Task: estimate the G0W0@r2SCAN (with r2SCAN's spin-orbit coupling added) result for Pb2MoO4(SO4) (I-4, no. 82).
Answer: theoretical G0W0+SOC direct band gap 4.78 eV and smallest vertical gap minus band gap by single-shot GW including spin-orbit effects 0.02 eV

Task: estimate the G0W0@r2SCAN (with r2SCAN's spin-orbit coupling added) result for Ca3GeSe3S (I-4).
Answer: theoretical G0W0+SOC direct band gap 2.18 eV and smallest vertical gap minus band gap by single-shot GW including spin-orbit effects 0.00 eV

Task: estimate the G0W0@r2SCAN (with r2SCAN's spin-orbit coupling added) result for Bi2MgS4 (Fd-3m).
Answer: theoretical G0W0+SOC direct band gap 2.48 eV and smallest vertical gap minus band gap by single-shot GW including spin-orbit effects 0.46 eV

Q: What does G0W0@r2SCAN (with r2SCAN's spin-orbit coupling added) give for Al2SbAs (R3m, no. 160)?
A: The theoretical G0W0+SOC direct band gap is 1.29 eV and the smallest vertical gap minus band gap by single-shot GW including spin-orbit effects is 0.00 eV.

Q: What does G0W0@r2SCAN (with r2SCAN's spin-orbit coupling added) give for CaY2O4 (Fd-3m, no. 227)?
A: The theoretical G0W0+SOC direct band gap is 6.56 eV and the smallest vertical gap minus band gap by single-shot GW including spin-orbit effects is 0.09 eV.

Q: What does G0W0@r2SCAN (with r2SCAN's spin-orbit coupling added) give for BiInF6 (R-3, no. 148)?
A: The theoretical G0W0+SOC direct band gap is 7.33 eV and the smallest vertical gap minus band gap by single-shot GW including spin-orbit effects is 0.38 eV.

Q: What does G0W0@r2SCAN (with r2SCAN's spin-orbit coupling added) give for Ca2Bi2O7 (Imma, no. 74)?
A: The theoretical G0W0+SOC direct band gap is 2.18 eV and the smallest vertical gap minus band gap by single-shot GW including spin-orbit effects is 0.00 eV.

Q: What does G0W0@r2SCAN (with r2SCAN's spin-orbit coupling added) give for Mo2SiSe4S2 (P2_1/c, no. 14)?
A: The theoretical G0W0+SOC direct band gap is 1.71 eV and the smallest vertical gap minus band gap by single-shot GW including spin-orbit effects is 0.28 eV.

Task: estimate the G0W0@r2SCAN (with r2SCAN's spin-orbit coupling added) result for AlAsO4 (R-3).
Answer: theoretical G0W0+SOC direct band gap 5.74 eV and smallest vertical gap minus band gap by single-shot GW including spin-orbit effects 0.36 eV

Task: estimate the G0W0@r2SCAN (with r2SCAN's spin-orbit coupling added) result for Ca4AgAsSe2 (I4/mmm).
Answer: theoretical G0W0+SOC direct band gap 2.55 eV and smallest vertical gap minus band gap by single-shot GW including spin-orbit effects 0.09 eV

Task: estimate the G0W0@r2SCAN (with r2SCAN's spin-orbit coupling added) result for monoclinic HfO2.
Answer: theoretical G0W0+SOC direct band gap 6.27 eV and smallest vertical gap minus band gap by single-shot GW including spin-orbit effects 0.07 eV

Q: What does G0W0@r2SCAN give for SiC (P6_3, no. 173)?
A: The theoretical G0W0+SOC direct band gap is 4.24 eV and the smallest vertical gap minus band gap by single-shot GW including spin-orbit effects is 0.52 eV.